Simulation summary

In3TlCu4Te8 [C2, #5] by LDA (remark: doubtful: it includes the strain energy of another functional's geometry) => mixing energy relative to CuInTe2 and CuTlTe2 in the I-42d structure 0.643 meV per atom